Simulation summary

crystal	case	functional	remark	result
β-Ga2O3:I (C2/m) with [I] = 1.6×10²¹ cm⁻³ (2.78% of the O sites)	periodic array of neutral dopants, site beside 3 Ga (1 of them tetrahedral), at the undoped r2SCAN lattice, no spin-orbit coupling	HSE06 on r2SCAN geometries	not checked against measurements; forms that distort the whole host were lower	EF − E_CBM of the pure host at equal electron concentration with a homogeneous compensating background charge 1.434 eV
Al2O3/Si(001)	O atom (bonded to 2 Si at 1.65 to 1.66 Å with an angle of 148°; 0.2 Å into the Si from the interface) in a stack	HSE06 ΔSCF	atoms' shifts narrowly missed their lab check; one small model of the interface; includes this model's interface dipole	oxygen 1s binding energy minus its average over the interior of the amorphous Al2O3 layer -0.29 eV
ZnEt2 adsorbed on bare GaAs(110)	coverage 0.74 per nm², intact	r2SCAN+rVV10	at best metastable, as a reacted form is lower in r2SCAN+rVV10	d_min(Zn_ads-As_surf) 2.95 Å; largest change in d(Zn–C) from the free to the adsorbed molecule 0.064 Å; largest change in d(C–H) from the free to the adsorbed molecule 0.013 Å
InGaZnO4 quenched into the amorphous state at 270 K ps⁻¹	O atom (bonded to 2 In and 2 Zn; to 2 In and 1 Zn without the defect; 3.38 Å from the defect) at an O vacancy (charge +2; the missing O was bonded to 1 In, 1 Ga and 2 Zn; nearest metals Ga at 2.2 Å, In at 2.4 Å, Zn at 2.7 Å, Zn at 2.9 Å and Ga at 3.3 Å)	r²SCAN	not checked against measurements; a learned potential made the glass; without the cell's charged background, about 0.2 eV higher per unit of positive charge; with the core hole its sign may differ	initial-state ΔBE(O 1s) vs. the O mean in the defect-free film 0.14 eV; initial-state contribution to the O 1s binding energy shift, referenced to the same atom with no defect present 0.24 eV